DFT results

KCuTe2 (P4/nmm)
functional: r2SCAN+rVV10
ΔE vs. competing phases: 12 meV atom⁻¹

potassium actinium oxide (KAcO2) (P6_3/mmc)
functional: DFT-r2SCAN
ΔE vs. competing phases: 14 meV atom⁻¹

potassium barium indium arsenide (KBaInAs2) (Ima2)
functional: DFT-HSE06
ΔE vs. competing phases: 14 meV atom⁻¹

H1 Nb2 Te6 W1 (Cm)
functional: DFT-r2SCAN
ΔE vs. competing phases: 13 meV atom⁻¹

CoIrB2 (P-6m2)
functional: DFT-r2SCAN
ΔE vs. competing phases: 72 meV atom⁻¹
Fermi-level density of states: 0.20 per eV per atom

strontium zinc oxide (SrZnO2) (Pnma)
functional: r2SCAN+rVV10
ΔE vs. competing phases: -14 meV atom⁻¹

Al1 Br4 Cl4 P1 (P-4m2)
functional: r2SCAN+D4
ΔE vs. competing phases: 32 meV atom⁻¹

MnGe3Se4 (R3m)
functional: r2SCAN+rVV10
ΔE vs. competing phases: 64 meV atom⁻¹

zinc selenide (ZnSe7) (C2)
functional: r2SCAN+rVV10
ΔE vs. competing phases: 68 meV atom⁻¹

K3Si3B2O10Cl (P1)
functional: DFT-r2SCAN
ΔE vs. competing phases: 22 meV atom⁻¹

ytterbium beryllium silicide (YbBe2Si2) (C2/m)
functional: DFT-r2SCAN
ΔE vs. competing phases: 23 meV atom⁻¹
Fermi-level density of states: 0.13 per eV per atom

cesium indium aluminum telluride (CsIn3Al2Te8) (C2/m)
functional: r2SCAN+rVV10
ΔE vs. competing phases: 22 meV atom⁻¹